amorphous In-Ga-Zn oxide (In:Ga:Zn = 3:1:1), In atom (neighbours O at 2.12, 2.12, 2.13, 2.19 and 2.27 Å; nearest metal In at 3.10 Å; 4.94 Å from the defect) at an O vacancy (charge +1; the missing O was bonded to 2 In, 1 Ga and 1 Zn; nearest metals Ga at 1.9 Å, In at 2.4 Å, In at 2.5 Å, Zn at 2.5 Å and In at 3.6 Å) | r²SCAN (remark: not checked against measurements; a learned potential made the glass; it may ionize in a larger cell; this method's Ga and In couplings were 30 to 70% too small in two measured radicals; the isotropic part lacks core polarization; this form is never the stable one in HSE06) | ¹¹⁵In isotropic hyperfine coupling constant: 276 MHz | ¹¹⁵In hyperfine interaction along the principal axis of weakest coupling: 273 MHz | intermediate-magnitude principal value of the ¹¹⁵In hyperfine tensor: 274 MHz | strongest principal hyperfine coupling to the indium-115 nucleus: 280 MHz
(100) face of silicon, 2×1 reconstructed and covered with one chlorine per dimer atom, after 0.8 chlorine atoms per square nanometer are swapped for fluorine, recoil ejection of F from the surface, 1.18 nm² slab at 0 K, F launched along the outward normal from 0.44 Å below the top atom, 1 bond to substrate Si | r2SCAN+rVV10 on r2SCAN geometries (remark: the same calculation in r2SCAN missed its lab check on differences between elements' cohesive energies) | energy required to fully detach neutral F without re-optimisation of any atomic positions: 5.80 eV
pristine (-111) facet of m-ZrO2, surface Zr atom (bonded to 6 O, and to Cl of the adsorbate; 1.4 Å below the adsorbate-free surface's top heavy atom; one of 2 alike) beside reacted AlCl3 (split into AlCl2 (on O and Zr) and Cl (on Zr)), adsorbed at an areal density of 0.75/nm² | r2SCAN ΔSCF on r2SCAN+rVV10 geometries (remark: its lab check passed, but had no case like this; its calibration, in a metal, may not carry over; other products may be lower; less sure for a transition metal in a compound) | Zr 3d5/2 XPS binding energy referred to the vacuum level of the surface before adsorption and calibrated to a single measured peak: 186.74 eV
non-crystalline Ta2O5 with 4.7 surface OH groups per square nanometer, reaction O-H* + Si(nPr)(OMe)3 → O-Si(nPr)(OMe)2* + MeOH (Si(nPr)(OMe)3 = trimethoxy(propyl)silane), cell footprint 1.27 nm², gas pressure set to 10 Pa | transition-state theory on optB88-vdW//r2SCAN+rVV10 (remark: r2SCAN+rVV10 missed its lab check on sticking probabilities; one patch of a glass that a learned potential made; other bonds change too; the saddle may be that of another motion; the slab has a lower form) | log10(k_−1/s⁻¹) for the reverse step at 250 °C: -2.9
bare Co(0001), reaction [C2H3O2]* + Hf(NMe2)4 → NMe2* + [C2H3O2]Hf(NMe2)3* (Hf(NMe2)4 = tetrakis(dimethylamido)hafnium) at a full inhibitor layer of acetic acid (bound by AcOH → C2H3O2* + ½ H2; 6.8 per nm²), less one molecule per cell,, 1.47 nm² cell | optB88-vdW//r2SCAN+rVV10 (remark: not checked against measurements; from a constrained structure, not a true saddle; the true top may be higher) | apparent barrier (transition state vs. separated reactants): 0.96 eV | transition-state energy relative to the adsorbed state: 1.95 eV
Ge (Fd-3m) with Ga on 0.781% of the Ge sites (3.4×10²⁰ cm⁻³), periodic array of neutral dopants, at the undoped r2SCAN lattice, no spin-orbit coupling, conduction band edge taken at L | TASK on r2SCAN geometries (remark: not checked against measurements) | E_VBM − E_F of the pure host at equal hole concentration with a homogeneous compensating background charge: 0.235 eV
a-InGaZnO4 obtained at a quenching rate of 3 K ps⁻¹, Ga atom (bonded to 4 O; 3.33 Å from the defect) at interstitial H (charge -1; as a hydroxyl; nearest metals Ga at 2.4 Å, In at 2.5 Å, In at 2.8 Å, In at 3.2 Å and Zn at 3.3 Å) | r²SCAN (remark: such values missed their lab check; a learned potential made the glass; it may ionize in a larger cell; metals trap two of the electrons, and in HSE06 such forms are almost never as stable as charge +1; includes a lasting rearrangement of the glass) | nuclear quadrupole coupling constant C_Q of ⁷¹Ga: -19.5 MHz | electric-field-gradient (EFG) asymmetry η: 0.86
F⁻-mediated splitting of SiF3-SnH3 (SiGeSn model cluster) at its Si–Sn bond under aqueous conditions, plus 3 explicit H2O, etchant conc. 1 M, proceeding associatively | LC-ωPBE-D3(BJ)/SMD//B3LYP-D4 (remark: this method missed its lab check) | relative free energy of the product complex (PC) at 25 °C, with the sum of the isolated reactants set to zero: -102.5 kJ mol⁻¹
gaseous Fe(CO)4(NCMe), name: (acetonitrile)tetracarbonyliron | ωB97M-V//ωB97X-D3(BJ) | Fe(3d) character of the attached electron's orbital after anion fragmentation: 51 % | C(2p) character of the attached electron's orbital after anion fragmentation: 26 % | O(2p) character of the attached electron's orbital after anion fragmentation: 16 % | excess-electron orbital RMS radius, dissociated anion: 1.6 Å
AlN (aluminium nitride), substitutional oxygen on the nitrogen site adjacent to a hydrogen interstitial, charge +1, spin 1/2, about Cs symmetry, nucleus: N with 4 Al at 1.89 to 1.92 Å and 1 H at 2.14 Å, 2.14 Å from the atom with the most spin | HSE (remark: this charge is never the stable one) | p contribution to the site's PAW-sphere spin magnetisation: 0.036 electrons
TiCr2 [Fd-3m], r2SCAN-optimized geometry | r²SCAN | v_F (Fermi-surface average): 4.72 ×10⁵ m/s
gas-phase ion-pair formation e⁻ + SbHMe → SbH⁻ + CH3⁺ + e⁻ | r2SCAN-D4//ωB97X-D3(BJ) (remark: not checked against measurements) | thermodynamic threshold (T = 0 K): 10.97 eV
GaN (gallium mononitride), substitutional calcium on the gallium site, lowest formation energy configuration for each q | HSE (remark: not checked against measurements) | (0/-1) charge transition level above the VBM at -1.5% hydrostatic volume change: 0.513 eV | (0/-1) charge transition level above the VBM at +1.5% hydrostatic volume change: 0.517 eV | (0/-1) charge transition level above the VBM at -2% biaxial strain in the (001) plane: 0.465 eV | (0/-1) charge transition level above the VBM at +2% biaxial strain in the (001) plane: 0.425 eV | defect level E(0/-1) − E_v in the most stable orientation, uniaxially stressed along [100] to -1% strain: 0.473 eV | defect level E(0/-1) − E_v in the most stable orientation, uniaxially stressed along [100] to +1% strain: 0.491 eV
amorphous InGaZnO_x (In/Ga/Zn molar ratio 3/1/2), O atom (neighbours Ga at 1.90 Å (which has 5 O), Zn at 1.91 Å (5 O), In at 2.08 Å (5 O); 2.57 Å from the defect) at an O vacancy (charge +2; the missing O was bonded to 3 In and 1 Zn; nearest metals In at 2.4 Å, In at 2.5 Å, In at 2.6 Å, Zn at 2.8 Å and In at 3.5 Å), 1 eV broadening applied, energy calibrant: measured ZnO peak | r2SCAN with half a core hole (remark: not checked against measurements; a learned potential made the glass) | absolute height of the 1st of 4 peaks in the oxygen K-edge absorption spectrum: 1.30 Mb | σ_abs at O K-edge peak 2 of 4: 0.67 Mb | maximum cross-section of the 3rd of 4 peaks in the O K-edge absorption spectrum: 0.79 Mb | O K-edge NEXAFS peak height (absolute cross section, 4th of 4 peaks): 0.60 Mb
CH3C(CH2)C(CH2)(CH3)O* + O* → CH3C(CH2)(O)C(CH2)CH2* + OH* on Ru(10-11) | RPBE//rev-vdW-DF2 | transition-state energy relative to the separately adsorbed reactants: 1.63 eV
the bcc Mo(110) / C49 HfSi2(001) junction, listed from the bottom up, matched at 12:3 surface cells, strained by up to 2.9%, each crystal's close-packed rows turned from the last one's by 17° | LAK + Landauer transport (remark: the same calculation in r2SCAN missed its lab check on sharp joins of pure metals; an idealized interface; may not be converged) | AR: 3.12 fΩ m² | mean electron reflectance for upward incidence from the lower Mo: 81.4 % | mean backscattering probability for electrons from the upper HfSi2: 51.6 % | areal Landauer conductance: 0.2130 ×10¹⁵ S/m²
isolated C⁰–Hf⁰ atom pair, in the lowest electronic state located | scalar-relativistic r2SCAN | highest occupied one-electron energy level at an internuclear separation of 1.1 Å: -3.81 eV | highest occupied one-electron energy level at an internuclear separation of 1.2 Å: -3.92 eV | highest occupied one-electron energy level at an internuclear separation of 1.3 Å: -4.25 eV | highest occupied one-electron energy level at an internuclear separation of 1.4 Å: -4.47 eV | highest occupied one-electron energy level at an internuclear separation of 1.5 Å: -4.67 eV | highest occupied one-electron energy level at an internuclear separation of 1.6 Å: -4.80 eV
wurtzite Al0.67Sc0.33N with Be on 2.08% of the cation sites and O on 2.08% of the anion sites, stress-free, one quasi-random Al31Sc16BeN47O cell, single domain | r2SCAN+rVV10 (remark: this method missed its lab check) | piezoelectric tensor component d33: 22.9 pm/V | piezoelectric tensor component d31: -8.1 pm/V | piezoelectric tensor component d15: -2.2 pm/V | thin-film piezoelectric coefficient d33,f along c, substrate-clamped: 12.62 pm/V
2H-WSe2 (P63/mmc) doped on the Se site to As/(As + Se) = 6.25% (2.0×10²¹ cm⁻³), bulk layered structure, periodically repeated neutral impurities, r2SCAN+rVV10 lattice of the pure host, spin-orbit coupling not included | HSE06 on r2SCAN+rVV10 geometries (remark: this method missed its lab check) | calculated doping-induced band gap change between the host-like band edges: -0.241 eV
ZB AlN containing 4.17% zinc and 4.17% hafnium (cation basis), zero stress, one Al44Zn2Hf2N48 special quasirandom structure (SQS) | r2SCAN+rVV10 | unit-cell volume per cation site: 21.27 Å³
tetragonal lead(II) titanate, substitutional hafnium on the lead site | r2SCAN with HSE06 band edges (remark: a further charge may be stable) | most positive stable charge: 2 e | lowest thermodynamically stable charge state: 0.00 e
gas-phase dissociation Ru(C6H6)(chd)⁺ → Ru(C6H6)⁺ + chd, chd: 1,3-cyclohexadiene | ωB97M-V//ωB97X-D3(BJ) (remark: not checked against measurements) | reaction energy for dissociation at 0 K: 3.37 eV
clean MgO(100), F atom (bonded to Si, and to Mg of the surface; one of 4 alike) of intact adsorbed SiF4, adsorbed at an areal density of 0.71/nm² | PBEsol ΔSCF on r2SCAN+rVV10 geometries (remark: its lab check passed, but had no case like this) | F 1s XPS binding energy referred to the vacuum level of the surface before adsorption and calibrated to a single measured peak: 691.17 eV
bare anatase TiO2 (101) slab, etch step (*F)(*O)TiF3 → the surface without it + TiF4(g) (TiF4 leaving; once the site has reacted with 4 HF), 1.16 nm^2 surface supercell | ωB97M-V//r2SCAN+rVV10 (remark: not checked against measurements; the products lie above the transition state; the saddle covers only part of the step) | energy barrier referenced to an intermediate: 0.38 eV | overall activation energy with desorption included, taken as the largest climb from any state to a later one: 1.79 eV
SiO2 layer on Si0.75Ge0.25(001) strained to match silicon in-plane, Si dangling bond (backed by two Si and one Ge, a centre of the Pb family) near the interface, 0.9 Å into the Si0.75Ge0.25 from interface 1, total charge 0, reaction: Si• + HF → Si-F + H | HISS + transition-state theory with a kT/h prefactor (remark: one path at one site in one model; the released atom ends up bonded, not free; not checked against measurements) | common logarithm of the forward rate coefficient in s⁻¹, with zero-point correction, at 125 °C: -5.9 | common logarithm of the forward rate coefficient in s⁻¹, with zero-point correction, at 400 °C: 2.0
surface-fluorinated α-Al2O3(0001), 15.3 F nm⁻², reaction Al* + 3 F* + Al(CH3)3(g) → Al vacancy + AlF2(CH3)(g) + AlF(CH3)2(g) at a top Al atom (originally bonded to 3 O and 3 F), 1.37 nm^2 surface supercell | ωB97M-V//r2SCAN+rVV10 (remark: r2SCAN+rVV10 missed its lab check on which materials etch) | overall reaction energy per atom removed: 4.25 eV
amorphous ternary oxide containing indium and zinc in a mole ratio of 1 to 3, Zn atom (bonded to 4 O; 2.36 Å from the defect) at interstitial H (charge +1; as a hydroxyl; nearest metals Zn at 2.4 Å, Zn at 2.5 Å, Zn at 2.5 Å, Zn at 2.5 Å and In at 2.6 Å) | HSE06 on r2SCAN geometries (remark: such values missed their lab check; a learned potential made the glass) | electric quadrupole interaction constant C_Q(⁶⁷Zn): -26.4 MHz
gas-phase negative ion formation via e⁻ + GeOI → GeO + I⁻ | r2SCAN-D4//ωB97X-D3(BJ) (remark: not checked against measurements) | thermodynamic threshold (T = 0 K): -2.35 eV
pristine Ag(111), ordered monolayer of the carboxylic acid C19H38O2 (R-COOH → RCOO* + ½ H2, R = octadecyl), surface density 5.56 molecules per nm², 2 in each cell | rev-vdW-DF2 (remark: this kind of calculation missed its lab check; such tilts were far too large) | average cant angle of the tails, measured from the surface normal: 24.5 °
SiH2I2/InP(110), clean surface, molecular adsorption, coverage 0.68 nm⁻² | r2SCAN+rVV10 (remark: this method missed its lab check; at best metastable, as a reacted form is lower in r2SCAN+rVV10) | adsorption energy (negative if bound): -0.94 eV
dissociative (e,2e) ionization of gas-phase Ir(N2) to Ir⁺ and neutral N2 | PBE0-D3(BJ)//ωB97X-D3(BJ) (remark: not checked against measurements; a ground state's spin is unsure) | thermodynamic threshold (T = 0 K): 9.90 eV
NiAl [Pm-3m], Mg on Ni's site at the antiphase boundary on (112), with a shift of 1/2[11-1] | PBEsol on r2SCAN geometries (remark: not checked against measurements) | segregation energy at the site closest to the fault plane (negative = bound): -0.952 eV